Calculated properties

| Formula | Space group | Case | Theory | Remark | Result |
|---|---|---|---|---|---|
| a-InGaZnO (In:Ga:Zn = 5:1:6) | - | O atom (bonded to 4 In; to 3 In without the defect; 3.01 Å from the defect) at interstitial H (charge -1; as H on metal; nearest metals In at 1.8 Å, In at 1.9 Å, In at 2.8 Å, Ga at 3.1 Å and In at 3.5 Å) | HSE06 on r2SCAN geometries | such values missed their lab check; a learned potential made the glass; usually not the lowest form at this charge; includes a lasting rearrangement of the glass | oxygen-17 quadrupolar coupling C_Q -2.96 MHz |
| a-InGaZnO (In:Ga:Zn = 10:1:1) | - | O atom (neighbours In at 2.07 Å (which has 5 O), In at 2.19 Å (5 O), In at 2.29 Å (5 O), In at 2.43 Å (6 O); 3.05 Å from the defect) at an O vacancy with one H 3.1 Å away (charge -1; as H on metal; the missing O was bonded to 4 In; the metals nearest to the vacant site are In at 1.7 Å, In at 1.9 Å, In at 2.2 Å, In at 3.1 Å and In at 3.7 Å) | r2SCAN ΔSCF | not checked against measurements; a learned potential made the glass; it may ionize in a larger cell; metals trap two of the electrons, and in HSE06 such forms are almost never as stable as charge +1; without the cell's charged background, about 0.2 eV higher per unit of positive charge | O 1s BE shift vs. mean O BE of the defect-free film 0.13 eV |
| attack of H<sub>3</sub>PO<sub>4</sub>(aq) that breaks the Si–N bond of Si(OH)<sub>3</sub>-NHSiH<sub>3</sub> (a cluster representing silicon nitride) | - | 2 additional explicit water molecules, 1 M etchant, associative mechanism | PBE0-D3(BJ)/SMD//B3LYP-D4 | this method missed its lab check; ωB97M-V's Si-N barriers are far below those from measured etch rates | Gibbs free energy barrier at 25 °C (largest rise from the reactants or any preceding minimum) 35.4 kJ mol⁻¹; log10 of the Eyring rate constant per bond (s⁻¹) at 25 °C and 1 M etchant 6.6 |
| BH<sub>3</sub> on the (110) surface of molybdenum precovered with 2.7 N(CH<sub>3</sub>)<sub>2</sub> species per nm² | - | cell cross-section 1.12 nm^2 | RPBE//rev-vdW-DF2 | the same calculation in rev-vdW-DF2 missed its lab check on clean surfaces | adsorption energy, with more negative values meaning stronger binding -2.43 eV; change in adsorption energy relative to the clean surface (positive = weaker binding) 0.01 eV |
| 2H-WSe<sub>2</sub> | P6<sub>3</sub>/mmc | Mo dopant on a W site paired with interstitial H, 2H polytype, at the measured lattice, charge 0, C2v symmetry, atom: the defect's H, with 2 W and 1 Mo as neighbours | r2SCAN meta-GGA | - | Einstein wavenumber ν̃_E in the stiffest direction with the remaining atoms held fixed 1324 1/cm; Einstein wavenumber along the intermediate principal axis (all other atoms fixed) 1116 1/cm; Einstein-oscillator wavenumber ν̃_E for one atom vibrating along its axis of smallest force constant in an otherwise rigid lattice 855 1/cm |
| cleavage of the Si-N bond in Si(NH<sub>2</sub>)<sub>2</sub>(OH)-NHSiH<sub>3</sub> (a Si3N4 model cluster) by aqueous F⁻ | - | cluster-continuum, 1 added explicit waters, etchant at 1 M, addition–elimination via an adduct | DLPNO-CCSD(T)/CBS//B3LYP-D4 plus ωB97M-V/SMD solvation | this method missed its lab check; with so few waters the separated reactants lie too high, so the etchant seems too reactive | complexation free energy at 25 °C (reactant complex minus separated reactants) -2.0 kJ mol⁻¹; ΔG‡(TS1) vs. separated reactants (Si–F formation, 25 °C) 23.8 kJ mol⁻¹; free-energy difference at 25 °C (first intermediate, an adduct, minus separated reactants) 4.2 kJ mol⁻¹; ΔG(separated reactants → TS2) at 25 °C (H transfer) 44.7 kJ mol⁻¹; G<sub>rel</sub> of intermediate 2 (adduct, 25 °C, reference: reactants at infinite separation) 45.1 kJ mol⁻¹; product-complex free energy at 25 °C, referenced to the free reactants -12.8 kJ mol⁻¹ |
| AlH(CH<sub>3</sub>)/Al-terminated Al<sub>3</sub>Ta(110) with an F precoverage of 17.2 nm⁻² | - | cell cross-section 1.4 nm^2 | rev-vdW-DF2 | the surface itself rearranges; the layer rearranges into a lower form than its reference; an adsorbed state may be short-lived; the layer has a lower arrangement that the search missed; may include a further rebuilding of the surface; the layer is metastable | net adsorbate charge (Bader partitioning of the electron density) 0.44 e; adsorption-induced work function shift Δφ -0.42 eV; highest harmonic wavenumber of the adsorbate 3047 1/cm |
| Sb_Ru in RuAl(110) (Al/Ru-terminated, site depth 4.2 Å) | - | - | BEEF-vdW on rescaled rev-vdW-DF2 geometries | the same calculation in rev-vdW-DF2 missed its lab check on pure metals | substitution energy E<sub>sub</sub> with SbH<sub>3</sub> gas minus 3/2 H<sub>2</sub> as the Sb reservoir and solid Ru as the Ru reservoir 0.43 eV |
| bixbyite La<sub>2</sub>O<sub>3</sub> | - | Cl dopant on an O site | r2SCAN meta-GGA | - | distance between Cl and its nearest neighbor La in the +1 charge state 2.73 Å; off-center displacement of Cl (charge state +1) 0.43 Å |
| H<sub>3</sub>PO<sub>4</sub>-mediated Si–O bond scission in the SiO<sub>2</sub> model cluster Si(OH)<sub>3</sub>-OSiH<sub>3</sub> in water | - | 6 extra explicit H2O, [etchant] = 1 M, associative alternative to the lowest pathway found | ωB97M-V/SMD//B3LYP-D4 | this method missed its lab check | Gibbs free energy barrier at 25 °C (largest rise from the reactants or any preceding minimum) 77.6 kJ mol⁻¹ |
| B absorbed interstitially just under the Si-terminated NbSi<sub>2</sub>(10-12) surface | - | 1.0 B nm⁻², minimum-energy site for 2.15 Å ≤ depth ≤ 4.3 Å | r2SCAN+rVV10 on rescaled rev-vdW-DF2 geometries | the same calculation in rev-vdW-DF2 missed its lab check on pure metals | formation energy of absorbed B from gas-phase BH<sub>3</sub> with 3/2 H<sub>2</sub>(g) as by-product (negative means exothermic) -0.76 eV; E − E(B on surface) 0.41 eV |
| F at a subsurface interstitial site of Rh(100) | - | 1.7 F nm⁻², minimum-energy site for 2.15 Å ≤ depth ≤ 4.3 Å | r2SCAN+rVV10 on rescaled rev-vdW-DF2 geometries | the same calculation in rev-vdW-DF2 missed its lab check on pure metals | ΔE<sub>abs</sub>(F) vs. HF(g) − ½ H<sub>2</sub>(g) (< 0 exothermic) 4.98 eV; E − E(F on surface) 5.37 eV |
| wurtzite BeO | P6<sub>3</sub>mc | B dopant on a Be site, overall spin moment 0 μB when the defect charge is +1, 1 μB when it is 0 | DD-r2SCAN | one charge is never the lowest (negative U); such values missed their lab check | lattice relaxation energy in charge state +1, starting from the relaxed structure of charge state 0 3.99 eV |
| α-cristobalite SiO2(101) with 4.9 single silanols per nm² | - | band of the torsion of NH2 bonded to Hf (mixed with the bend of OH bonded to Hf and Si; one mode per cell) at the reacting site after the step O-HfBr3* + NH3 → O-HfBr2(NH2)* + HBr (earlier: HfBr4 binds at O-H and loses Br as HBr), 1.6 nm² cell | r2SCAN+rVV10 | not checked against measurements; the product may have lower forms; less sure, as it couples to atoms that were held | surface-normal component of the infrared intensity per cell 0.0 km/mol |
| Si(100)-(2×1), with one Cl on each dimer atom | - | Al atom (in AlCl2; bonded to 2 Cl, and to Cl of the surface) of reacted AlMeCl2 (split into AlCl3 (with Cl from the slab, with no bond to the surface) and CH3 (on Si)), coverage 0.85 per nm² | r2SCAN ΔSCF on r2SCAN+rVV10 geometries | its lab check passed, but had no case like this; its calibration, in a metal, may not carry over; other products may be lower | BE(Al 2p3/2) relative to E<sub>vac</sub> of the surface prior to adsorption (single-line experimental calibration) 81.09 eV |
| rutile GeO<sub>2</sub> | - | Hg dopant on a Ge site, overall spin moment 2 μB when the defect charge is 0, 1 μB when it is -1 | HISS | such values missed their lab check | PL band width W(0 K) for electron capture by the 0 state 0.64 eV; spectral width of the emission at T = 0 K (h⁺ capture, initial q = -1) 0.59 eV |
| amorphous Ga-Zn oxide (Ga:Zn = 1:5) | - | O atom (of a hydroxyl; neighbours Zn at 1.97 Å (which has 4 O), Zn at 2.04 Å (4 O), Zn at 2.12 Å (5 O); H at 0.987 Å; 0.99 Å from the defect) at interstitial H (charge +1; as a hydroxyl; nearest metals Zn at 2.4 Å, Zn at 2.4 Å, Zn at 2.5 Å, Zn at 2.5 Å and Zn at 2.7 Å), 1 eV broadening, energy scale calibrated to ZnO's measured peak | r2SCAN with half a core hole | such values missed their lab check; a learned potential made the glass | O K-edge onset energy (σ = 0.25 Mb) 533.98 eV; O K-edge XAS centroid (528–548 eV) 540.17 eV; energy of the 1st of 3 peaks in the oxygen K-edge X-ray absorption spectrum 538.8 eV; energy of the 2nd of 3 peaks in the O K-edge XANES 540.2 eV; O K-edge XANES peak position (peak 3 of 3) 546.4 eV |
| GaN | - | Ca dopant on a Ga site paired with a Li dopant on a Ga site, charge -2, spin 1/2, about Cs symmetry, nucleus: Ga with 4 N at 1.90 to 1.96 Å, 1.9 Å from the atom with the most spin, mean of 2 alike | PBEsol on HSE06 geometries | the isotropic part lacks core polarization | isotropic hyperfine parameter a(⁶⁹Ga) -81.7 MHz; anisotropic part (A∥ − a<sub>iso</sub>)/2 of the ⁶⁹Ga hyperfine interaction -1.81 MHz |
| ZnO | - | Pd dopant on a Zn site, charge -1, spin 1/2, about Cs symmetry, nucleus: O with 3 Zn at 1.90 to 1.91 Å, 2.61 Å from the atom with the most spin | PBEsol on HSE06 geometries | - | isotropic hyperfine interaction with the oxygen-17 nucleus -3.96 MHz; anisotropic ¹⁷O hyperfine coupling constant b (A∥ = a + 2b) -2.21 MHz; C<sub>Q</sub>(¹⁷O) 2.75 MHz; ∫(ρ↑ − ρ↓) dV over the atom's Voronoi cell 0.011 electrons |
| Ni(Me-amd)2 adsorbed on Al-terminated Ni2Al3(10-11) | - | Me-amd: N,N'-dimethylacetamidinate | rev-vdW-DF2 | this method missed its lab check; some starts fell apart, so it may be short-lived | adsorption energy, with more negative values meaning stronger binding -5.42 eV; formation energy referenced to solid Ni and gas-phase CH<sub>4</sub>, NH<sub>3</sub> and H<sub>2</sub> 5.02 eV |
| 4H-SiC | P63mc | interstitial C next to interstitial O, net spin 1 μB at charge +1 and 0 μB at charge 0 | DD-r2SCAN | such values missed their lab check | vertical luminescence energy for conduction-band electron capture, initial defect charge +1 0.66 eV; vertical photoionisation energy for electron release from charge state 0 2.24 eV; vertical photoluminescence energy for hole capture at charge 0 1.26 eV; optical ionization energy (vertical) for hole detrapping from charge +1 2.84 eV |
| ZnSe | - | In dopant on a Zn site paired with interstitial H, charge 0, atom: In with 1 H at 1.81 Å and 4 Se at 2.63 to 2.84 Å, part of the defect | HSE06 ΔSCF on r2SCAN geometries | such values missed their lab check, which had only other elements | In 3d binding energy minus that of indium substituting for zinc in charge state +1 -1.06 eV |
| formation of AlCl2* and Cl* from AlCl3* on the Al/Sc-terminated Al3Sc(111) slab with Br preadsorbed at an areal density of 7.7 nm⁻² | - | lateral cell area: 1.16 nm² | harmonic transition-state theory on rev-vdW-DF2 | this method missed its lab check on clean surfaces' barriers; the saddle has no imaginary mode on a rigid slab; may be too fast, as any rise to the separated fragments isn't counted | log10 k<sub>f</sub>(200 °C) in s⁻¹ -0.9; log10 k<sub>f</sub>(300 °C) in s⁻¹ 1.3; log10 k<sub>f</sub>(400 °C) in s⁻¹ 2.9; log10 of the reactive sticking coefficient at 300 °C, neglecting site blocking by the layer -9.9 |
| SiO<sub>2</sub> on (110)-oriented Si | - | Si atom (bonded to 4 Si at 2.34 to 2.36 Å; 3.8 Å from the defect's centre; 6.5 Å into the Si from the other interface) at a Si vacancy (charge -1; spin moment 1 μB; 8.6 Å into the Si from the interface) in a stack | PBEsol ΔSCF on HSE06 geometries | atoms' shifts narrowly missed their lab check; one small model of the interface; the frozen core made Si's shifts 12% too large in test molecules | initial-state contribution to the Si 2p core-level shift relative to the same atom without the defect -0.35 eV; final-state (screening) contribution to the Si 2p binding energy shift relative to the same atom in the defect-free structure -0.04 eV |
| a single Zn adatom on bare InP(110) | - | - | transition-state theory on r2SCAN+rVV10 | this method missed its lab check on barriers; the adatom is metastable, as it's lower once it enters or rearranges the surface | hopping rate per path in the easiest direction at 25 °C 4400 s⁻¹; hopping rate per path in the easiest direction at 100 °C 260000 s⁻¹; hopping rate per path in the easiest direction at 250 °C 2.8e+07 s⁻¹; hopping rate per path in the easiest direction at 400 °C 3.7e+08 s⁻¹ |
| zircon-type ZrSiO<sub>4</sub> | - | F dopant on an O site, charge 0, spin 1/2, about Cs symmetry, nucleus: Zr with 7 O at 2.06 to 2.28 Å and 1 F at 2.28 Å, 3.91 Å from the atom with the most spin | HSE06 hybrid DFT | not checked against measurements; this charge is never the stable one | ⁹¹Zr quadrupole coupling constant C<sub>Q</sub> -36.1 MHz; quadrupole asymmetry parameter 0.06 |
| amorphous In-Ga-Zn oxide (In:Ga:Zn = 3:1:2) | - | O atom (neighbours Ga at 1.89 Å (which has 4 O), In at 2.10 Å (5 O), In at 2.18 Å (6 O), In at 2.33 Å (5 O); 2.7 Å from the defect) at interstitial H (charge -1; as H on metal; nearest metals In at 1.9 Å, In at 2.0 Å, Zn at 2.3 Å, Zn at 2.8 Å and In at 3.2 Å) | HSE06 on r2SCAN geometries | such values missed their lab check; a learned potential made the glass; usually not the lowest form at this charge | oxygen-17 quadrupolar coupling C_Q 2.93 MHz; η (EFG) 0.76 |
| reaction NiCp(NO)* → Ni(NO)* + (Cp)* on Al/Ni-terminated NiAl(110) precovered with 22.4 Ni per nm² | - | cell cross-section 0.94 nm^2 | harmonic transition-state theory on rev-vdW-DF2 | this method missed its lab check on clean surfaces' barriers; the surface itself rearranges; the layer rearranges into a higher form than its reference, and a lower one may exist; an adsorbed state may be short-lived; only an estimate, as no saddle converged; may be too fast, as any rise to the separated fragments isn't counted | log10 k<sub>f</sub>(200 °C) in s⁻¹ 8.5; log10 k<sub>f</sub>(300 °C) in s⁻¹ 9.2; log10 k<sub>f</sub>(400 °C) in s⁻¹ 9.8 |
| AlN(10-10), with one F on each top Al and one H on each top N | - | Cl atom (in ClH2Si; bonded to Si) of reacted SiH2Cl2 (split into ClFH2Si (with F from the slab, with no bond to the surface) and Cl (on Al)), coverage 1.08 per nm² | HSE06 ΔSCF on r2SCAN+rVV10 geometries | not checked against measurements; other products may be lower | chemical shift ΔE<sub>b</sub> of the chlorine 2p3/2 binding energy relative to chlorine bonded to silicon in SiH<sub>2</sub>Cl<sub>2</sub> vapour -0.15 eV |
| a-InGaZnO (In:Ga:Zn = 2:1:2) | - | Ga atom (neighbours O at 1.91, 1.93, 1.94 and 2.08 Å; H at 1.68 Å; nearest metal In at 2.96 Å; 1.58 Å from the defect) at an O vacancy holding one H (charge 0; as H on metal; the missing O was bonded to 2 In and 1 Ga; nearest metals Ga at 1.6 Å, In at 1.7 Å, Ga at 3.3 Å, In at 3.4 Å and Zn at 3.5 Å) | HSE06 on r2SCAN geometries | a learned potential made the glass; it may ionize in a larger cell; this form is never the stable one in HSE06 | local s spin magnetization inside the PAW sphere -0.005 electrons; on-site p spin magnetisation within the PAW radius 0.002 electrons; net spin of d character in the atom's projector augmented-wave sphere 0.011 electrons |
| rock-salt MgO supercell with 8 of its 16 Mg atoms replaced by Cd | - | single stress-free SQS, space group P1, pseudocubic axes a ≤ b ≤ c, single-domain response at 0 K and constant strain | GGA-PBEsol | not checked against measurements; the gap is narrow, which makes responses unsure; r2SCAN+rVV10 misses the rise in permittivity seen in real (Be,Mg)O films | ΔD/(ε<sub>0</sub> ΔE) along c between E = ±1 MV/cm 26.2; electric polarisation induced by a 1 MV/cm field in the less polarisable sense of the c axis 2.20 μC/cm2; volumetric energy density stored at a c-axis bias of 1 MV/cm of the stiffer polarity 1.09 J/cm³; induced polarization at 1 MV/cm in the softer direction along the c axis 2.26 μC/cm2; dielectric energy storage density at 1 MV/cm along the more polarizable of the +c and −c directions 1.13 J/cm³ |
| RuCl adsorbed on Ru/Si-terminated CsCl-type RuSi(110) precovered with 14.4 Si per nm² | - | 0.97 nm² cell | rev-vdW-DF2 | an adsorbed state may be short-lived | net adsorbate charge (Bader partitioning of the electron density) -1.19 e; adsorption-induced work function shift Δφ 0.29 eV; highest harmonic wavenumber of the adsorbate 244 1/cm |